PBE predicts that empressite (AgTe) (-3.6% biaxial strain in the (001) plane, other dimensions held) has a harmonic average of the effective mass of holes over crystal directions of 0.580 m_e, an E_strained − E_unstrained of 21.13 meV per atom and an avg. in-plane stress (+ = tension) of -3.752 GPa.
PBEsol gives ZrAl2O5 (Cmcm) (+1.12% shear strain between [100] and [001]) a harmonic average of the effective mass of holes over crystal directions of 1.133 m_e, an E_strained − E_unstrained of 0.454 meV per atom and a τ of 1.163 GPa.
GFN1-xTB (tight binding) gives ordered W0.75Mo0.25S2 (Imm2) (+1.6% biaxial strain in the (010) plane, other dimensions held) (remark: doubtful) a harmonic average of the effective mass of holes over crystal directions of 0.951 m_e.
PBE predicts that In3GaP4 (P-43m) has a harmonic average of the effective mass of holes over crystal directions of 0.127 m_e.